Calculated properties

methylated amorphous SiO2 (a model of SiOCH), with 2.8 Si-CH3 and 1.4 OH per nm², bis(cyclopentadienyl)nickel adsorbed, 1.45 nm² cell | r²SCAN+rVV10 (remark: one patch of a glass that a learned potential made; the slab may have a lower form) | Δμ per cell on adsorption (positive for positive end outward): 0.05 e Å | ZPVE contribution to the adsorption energy: 0.03 eV | entropy change upon adsorption within the harmonic approximation, T = 250 °C, p = 1 bar: -160 J/(mol K)